Compound, Space group, Functional, G_VRH [GPa], Young's modulus (Voigt–Reuss–Hill average) [GPa], Elastic stiffness c11 [GPa], Elastic stiffness c12 [GPa], Elastic stiffness c13 [GPa], Elastic stiffness c33 [GPa]
CuSr2Ge, "R3m, no. 160", SevenNet-0 (machine-learned potential), 6.33, 16.53, 42.66, 12.10, 5.67, 14.76